compound & symmetry & method & ⟨ħω_p⟩ [eV] \\
\hline
Sr₃Ge₂N₂ & P2₁/m & r2SCAN+rVV10, from the Fermi surface & 2.31 \\
ScW₂C & I4/mmm & r2SCAN, from the Fermi surface & 4.67 \\
Ti₄Rh₃ & R3̄ & r2SCAN, from the Fermi surface & 2.85 \\
TiNb₂Re & F4̄3m & r2SCAN, from the Fermi surface & 7.15 \\